Computed values

La4InTe2Se (P2/m) by r²SCAN+rVV10 => mean Bader charge (La) 1.50 e, mean Bader charge (In) -1.72 e, mean Bader charge (Te) -1.39 e, mean Bader charge (Se) -1.48 e
MgPdPtAu (Pmmm) by r2SCAN => mean Bader charge (Mg) 1.65 e, mean Bader charge (Pd) -0.35 e, mean Bader charge (Pt) -0.76 e, mean Bader charge (Au) -0.54 e
Ba2GeTe2F2 (P-4m2) by r²SCAN+rVV10 => mean Bader charge (Ba) 1.56 e, mean Bader charge (Ge) 0.45 e, mean Bader charge (Te) -0.92 e, mean Bader charge (F) -0.86 e
Mg9AgIn2 (P4/mmm) by r2SCAN => mean Bader charge (Mg) 1.14 e, mean Bader charge (Ag) -3.64 e, mean Bader charge (In) -3.33 e
Ba2MoO5 (P1) by r2SCAN => mean Bader charge (Ba) 1.58 e, mean Bader charge (Mo) 2.69 e, mean Bader charge (O) -1.17 e
Ni3Ge2S2 (R-3m) by r2SCAN => mean Bader charge (Ni) 0.20 e, mean Bader charge (Ge) 0.39 e, mean Bader charge (S) -0.69 e
Rb4La3PuSe8 (R-3m) by r²SCAN+rVV10 => mean Bader charge (Rb) 0.79 e, mean Bader charge (La) 1.86 e, mean Bader charge (Pu) 1.76 e, mean Bader charge (Se) -1.31 e
ZrTiO4 (P21/c) by r2SCAN => mean Bader charge (Zr) 2.71 e, mean Bader charge (Ti) 2.38 e, mean Bader charge (O) -1.27 e
CsTlCl4 (P21/c) by r²SCAN+rVV10 => mean Bader charge (Cs) 0.89 e, mean Bader charge (Tl) 1.32 e, mean Bader charge (Cl) -0.55 e
Ti5Si4 (Pnma) by r2SCAN => mean Bader charge (Ti) 1.23 e, mean Bader charge (Si) -1.54 e
HgAs2Cl6 (C2/c) by r²SCAN+rVV10 => mean Bader charge (Hg) 0.17 e, mean Bader charge (As) 1.32 e, mean Bader charge (Cl) -0.47 e
ScMg2Ga6 (P6/mmm) by r2SCAN => mean Bader charge (Sc) 1.34 e, mean Bader charge (Mg) 1.57 e, mean Bader charge (Ga) -0.75 e
LiAgPuCl6 (P-31c) by r²SCAN+U => mean Bader charge (Li) 0.92 e, mean Bader charge (Ag) 0.70 e, mean Bader charge (Pu) 2.29 e, mean Bader charge (Cl) -0.65 e
CrN (P63/mmc) by r2SCAN => mean Bader charge (Cr) 1.56 e, mean Bader charge (N) -1.56 e
CrRuZn (I4mm) by r2SCAN => mean Bader charge (Cr) 0.75 e, mean Bader charge (Ru) -0.76 e, mean Bader charge (Zn) 0.00 e
Hf3InP (Cmcm) by r2SCAN => mean Bader charge (Hf) 1.19 e, mean Bader charge (In) -1.44 e, mean Bader charge (P) -2.13 e
Zr15VO32 (P1) by r²SCAN+U => mean Bader charge (Zr) 2.68 e, mean Bader charge (V) 2.22 e, mean Bader charge (O) -1.33 e
CH3N5 (P212121) by r²SCAN+rVV10 => mean Bader charge (C) 1.67 e, mean Bader charge (H) 0.51 e, mean Bader charge (N) -0.64 e
LaCoRuGa2 (I-4m2) by r2SCAN => mean Bader charge (La) 1.55 e, mean Bader charge (Co) -0.37 e, mean Bader charge (Ru) -0.84 e, mean Bader charge (Ga) -0.17 e
BaMg2RuGa (P4/mmm) by r2SCAN => mean Bader charge (Ba) 1.13 e, mean Bader charge (Mg) 1.21 e, mean Bader charge (Ru) -3.22 e, mean Bader charge (Ga) -0.33 e
Ca3Ir3Si8 (F-43m) by r2SCAN => mean Bader charge (Ca) 1.32 e, mean Bader charge (Ir) -1.71 e, mean Bader charge (Si) 0.17 e
K2PtTe3O12 (R-3m) by r2SCAN => mean Bader charge (K) 0.92 e, mean Bader charge (Pt) 1.75 e, mean Bader charge (Te) 3.47 e, mean Bader charge (O) -1.16 e
Cu2ZnSiSe2S2 (Fmm2) by r2SCAN => mean Bader charge (Cu) 0.48 e, mean Bader charge (Zn) 0.90 e, mean Bader charge (Si) 2.37 e, mean Bader charge (Se) -0.97 e, mean Bader charge (S) -1.15 e
NbIr (P21/m) by r2SCAN => mean Bader charge (Nb) 1.30 e, mean Bader charge (Ir) -1.30 e
Sr2CaZn (I4/mmm) by r2SCAN => mean Bader charge (Sr) 0.71 e, mean Bader charge (Ca) 0.51 e, mean Bader charge (Zn) -1.88 e
CsN3O4 (Pca21) by r2SCAN => mean Bader charge (Cs) 0.93 e, mean Bader charge (N) 0.40 e, mean Bader charge (O) -0.53 e
CaYInCl6 (P-31c) by r²SCAN+rVV10 => mean Bader charge (Ca) 1.60 e, mean Bader charge (Y) 2.18 e, mean Bader charge (In) 0.85 e, mean Bader charge (Cl) -0.77 e
LaZn2AlSi (Imm2) by r2SCAN => mean Bader charge (La) 1.42 e, mean Bader charge (Zn) -0.54 e, mean Bader charge (Al) 1.15 e, mean Bader charge (Si) -1.50 e
Y6CoRh2 (P21/c) by r2SCAN => mean Bader charge (Y) 1.23 e, mean Bader charge (Co) -2.15 e, mean Bader charge (Rh) -2.62 e
Cr3IrB3 (Cmcm) by r2SCAN => mean Bader charge (Cr) 0.92 e, mean Bader charge (Ir) -0.95 e, mean Bader charge (B) -0.61 e
RbHgMnBr5 (C2/c) by r²SCAN+U+rVV10 => mean Bader charge (Rb) 0.86 e, mean Bader charge (Hg) 0.78 e, mean Bader charge (Mn) 1.31 e, mean Bader charge (Br) -0.59 e
Hf3InC (Cmcm) by r2SCAN => mean Bader charge (Hf) 1.30 e, mean Bader charge (In) -1.56 e, mean Bader charge (C) -2.36 e